| formula | space group | theory | remark | result |
|---|---|---|---|---|
| Rb2NaLiZn2Se4 | C222 | vdW-DF2 | doubtful | hole mass (harmonic mean over directions) 1.201 m_e |
| Mg3Zn3GeO8 | C2/m | MVS | doubtful | hole mass (harmonic mean over directions) 0.857 m_e |
| Tl2PbICl3 | Cm | HSE06 | doubtful | hole mass (harmonic mean over directions) 1.082 m_e |
| Hf3Ge3N8 | #166 | mBEEF | - | hole mass (harmonic mean over directions) 0.697 m_e; energy of mixing from Ge3N4 and Hf3N4 in the Fd-3m structure 173.6 meV/atom |
| Al4SrBaO8 | #162 | r²SCAN+D4 | - | hole mass (harmonic mean over directions) 2.323 m_e |
| Sr2AsPS6 | #146 | rVV10 | - | hole mass (harmonic mean over directions) 1.265 m_e; shear modulus (Hill average) 7.42 GPa; Young's modulus (Hill average) 20.34 GPa; elastic constant C11 60.52 GPa; elastic constant C12 33.01 GPa |
| GaAlMg2Li2O6 | #5 | PBEsol | doubtful | hole mass (harmonic mean over directions) 1.215 m_e |
| In2AlGaAs2PSb | #6 | HSE06 | - | hole mass (harmonic mean over directions) 0.118 m_e; energy of mixing from GaAl3As2PSb and GaIn3As2PSb in the Pm structure -7.624 meV/atom |
| Sn2Li3NaO6 | #1 | PBEsol | doubtful | hole mass (harmonic mean over directions) 2.183 m_e |
| Al3As2Sb | #119 | PBEsol+D3(BJ) | - | hole mass (harmonic mean over directions) 0.207 m_e |
| Hf2Se3S | P-3m1 | r²SCAN+D3(BJ) | - | hole mass (harmonic mean over directions) 0.346 m_e; highest zone-centre vibration of the computed cell 292.3 cm⁻¹; energy of mixing from HfS2 and HfSe2 in the P-3m1 structure 3.049 meV/atom |
| Sn3S2I2 | #12 | PBEsol | - | hole mass (harmonic mean over directions) 0.224 m_e; highest zone-centre vibration of the computed cell 229.9 cm⁻¹ |